DFT results

Zr₄VGe₃ (I4/mcm, No. 140) / LDA+SOC / density of states within about 0.4 eV of the Fermi level 0.756 states/eV per atom
PbPd₆Bi (Cmmm, No. 65), P4/mmm order / PBEsol / density of states within about 0.4 eV of the Fermi level 0.440 states/eV per atom
Cu₃AgPb₂Te₆ (P1, No. 1) / r²SCAN / density of states within about 0.4 eV of the Fermi level 0.497 states/eV per atom
Sc₃Hf₂TaPt₆ (Cmmm, No. 65) / r2SCAN+rVV10 / density of states within about 0.4 eV of the Fermi level 0.750 states/eV per atom
Ta2Ir5RuGe4 (I4/mmm), +1.6% biaxial strain in the (001) plane / r2SCAN+SOC / density of states within about 0.4 eV of the Fermi level 0.517 states/eV per atom
MnPb₄ (Fmmm, No. 69), +1% biaxial strain in the (001) plane / PBEsol (remark: not the ground state; doubtful: the average over energy may be far from the value at the Fermi level itself, and can even change the other way) / density of states within about 0.4 eV of the Fermi level 0.662 states/eV per atom
Ta₈Nb₂Pt (C2/m, No. 12) / LDA / density of states within about 0.4 eV of the Fermi level 0.934 states/eV per atom
MnRh₃O₈ (R-3m, No. 166) / LDA (VWN) / density of states within about 0.4 eV of the Fermi level 0.735 states/eV per atom / spin polarisation near the Fermi level 8.40 % / largest spin moment on one atom 2.511 μB